Calculated properties

Compound; Space group; Case; Theory; Mean outward relaxation of the nearest neighbours around the defect [Å]; Maximum atomic displacement in the host lattice [Å]
NbVN2; Pmma; neutral nitrogen vacancy defect (next to 2 Nb and 4 V), supercell size: 32 atoms; DFT-PBE; 0.026; 0.063